First-principles data

| Crystal | System | Method | Remark | Result |
|---|---|---|---|---|
| amorphous HfO2 surface at a coverage of 6.7 F atoms per nm² | C atom (bonded to 2 H, C and Zn, and to Hf of the surface) of intact adsorbed ZnEt2, coverage 0.84 per nm² | HSE06 ΔSCF on r²SCAN+rVV10 geometries | its lab check passed, but had no case like this; one small patch, and a learned potential made the glass; the surface is metastable, as it has a lower form; a bond of the surface opens | core-level C 1s binding energy (from the vacuum level of the adsorbate-free surface, calibrated to one measured line) 289.56 eV |
| reaction 1/14 Mo5Si3(s) + Si2Cl6(g) → 5/14 MoSi2(s) + 3/2 SiCl4(g) | - | RPBE//rev-vdW-DF2 | not checked against measurements | electronic reaction energy -0.39 eV; reaction free energy with each gas at 1 bar (200 °C) -0.64 eV; reaction free energy with each gas at 1 bar (300 °C) -0.69 eV; reaction free energy with each gas at 1 bar (400 °C) -0.73 eV |